GGA-PBEsol gives InAg (space group P-6m2, #187) a near-Fermi-level density of states (DOS, window half-width ≈ 0.2 eV) of 0.285 states/eV per atom, a Fermi-surface average of v_F of 11.22 10⁵ m/s, a free-carrier plasma energy averaged over all directions of 7.608 eV, a ħω_p,ab of 7.707 eV, a Drude plasma energy ħω_p along the c axis of 7.407 eV and a product of resistivity and electron mean free path, averaged over directions of 11.00 10⁻¹⁶ Ω m². GGA-PBE predicts that Hf3C2 (space group P63/mmc, #194) (lattice parameters set to Ti3C2 values) has a near-Fermi-level density of states (DOS, window half-width ≈ 0.2 eV) of 0.154 states/eV per atom. TPSS gives C54 TiSi2 (space group Fddd, #70) (+2.25% [010] uniaxial strain) a near-Fermi-level density of states (DOS, window half-width ≈ 0.2 eV) of 0.365 states/eV per atom. optB88-vdW gives fluorite-type In2Au a near-Fermi-level density of states (DOS, window half-width ≈ 0.2 eV) of 0.350 states/eV per atom, a Fermi-surface average of v_F of 11.55 10⁵ m/s, a modulus of rigidity (Hill average) of 15.87 GPa, a Young's modulus (Voigt–Reuss–Hill average) of 43.25 GPa, an elastic stiffness c11 of 72.97 GPa and an elastic stiffness c12 of 42.40 GPa. LAK predicts that ZrAg5Sn2 (space group Pmm2) has a near-Fermi-level density of states (DOS, window half-width ≈ 0.2 eV) of 0.433 states/eV per atom. GGA-PBEsol gives fcc Mg a near-Fermi-level density of states (DOS, window half-width ≈ 0.2 eV) of 0.472 states/eV per atom, a Fermi-surface average of v_F of 11.42 10⁵ m/s, a modulus of rigidity (Hill average) of 15.67 GPa, a Young's modulus (Voigt–Reuss–Hill average) of 41.22 GPa, an elastic stiffness c11 of 47.25 GPa and an elastic stiffness c12 of 32.12 GPa. In experiments on Mg (hcp, P63/mmc), the shear modulus is 17 GPa. In experiments on Mg (hexagonal, P63/mmc), the Young's modulus is 45 GPa. GGA-PBEsol gives NbCrS4 (space group Cmmm, #65) (+1% [001] uniaxial strain) a near-Fermi-level density of states (DOS, window half-width ≈ 0.2 eV) of 0.497 states/eV per atom, a spin polarization near the Fermi level of 25.42 %, a highest spin moment of any atom of 2.166 Bohr magnetons, a strain energy per atom of 0.557 meV per atom and a longitudinal stress in uniaxial tension (+) or compression (−) of 1.148 GPa. r²SCAN gives Ti2BiAlO6 (space group P4/mmm) (at 2.5 GPa) a near-Fermi-level density of states (DOS, window half-width ≈ 0.2 eV) of 0.060 states/eV per atom.